Calculated properties

Crystal	Case	Theory	Remark	log10 r (r in s⁻¹ per free site), from the gas phase at 1 Torr and 100 °C	log10 r (r in s⁻¹ per free site), from the gas phase at 1 Torr and 200 °C	log10 r (r in s⁻¹ per free site), from the gas phase at 1 Torr and 300 °C	log10 r (r in s⁻¹ per free site), from the gas phase at 1 Torr and 400 °C
α-cristobalite SiO2(101) terminated by 4.9 non-geminal single silanol groups per nm²	reaction O-Fe(C5H5)* + H2S → O-Fe(SH)* + CpH (co-reactant's ligand exchange; following O-H* + FeCp2 → O-Fe(C5H5)* + CpH; the grafted Fe is bonded to one O and one OH of the surface), 1.63 nm² surface cell	transition-state theory on RPBE//r²SCAN+rVV10	r2SCAN+rVV10 missed its lab check on barriers	-3.4	-2.3	-1.5	-0.9